First-principles data

r2SCAN with HSE06 band edges predicts that N incorporated on the O sublattice (N_O) in coesite (SiO₂) in C2/c, monoclinic (site 8f at 0.21 0.46 0.98, in the growth that favours it most) has a defect formation energy E^f for a mid-gap Fermi level of 2.26 eV.
DFT (r2SCAN) predicts that 3R-AgNiO₂ in R-3m, rhombohedral has a magnetization of 0.26 T and a spin polarization of the density of states at the Fermi level of 100 %.